DFT results

[DFT (r2SCAN)] CaMgPd2Al2 (#164): optical reflectivity R at 450 nm = 31 %, optical reflectivity R at 550 nm = 78 %, optical reflectivity R at 633 nm = 81 %, optical reflectivity R at 650 nm = 80 %
[DFT (r2SCAN)] Ce2Tc3Cu (#12): mean atomic volume = 17.9 Å³ per atom